Calculated properties

W_Co at the Σ3 (112)[1-10] STGB in fluorite-structured CoSi2, one solute per 1.04 nm² of boundary area by DFT (PBEsol) (remark: not checked against measurements) → segregation energy from its most stable form, off the lattice sites beside an empty Co site, in bulk CoSi2 (negative if bound) (most stable site) -1.08 eV
Mo substituting for Co at the coincidence interface of Si-terminated CoSi2(111) with Ta-terminated WC-type TaN(0001), one solute atom per 0.86 nm², matched at 7:12 surface cells, rotated by 10.9°, TaN strained by -2.2% and -2.2% by RPBE (remark: not checked against measurements; an idealized interface, with no sites tried inside the TaN) → segregation energy from its most stable form, off the lattice sites beside an empty Co site, in bulk CoSi2 (negative if bound) (most stable site) -1.52 eV